First-principles data

compound; space group; system; functional; remark; result
Ge; P43212; Bi substituting for Ge (site 1 of 2), 1 in 48; vdW-DF; doubtful: it includes the strain energy of another functional's geometry; substitution energy 0.75 eV
Y2NiGe3; P6/mmm; neutral Ge vacancy, 24-atom cell, from the pure elements; DFT (r2SCAN); -; defect formation energy 1.92 eV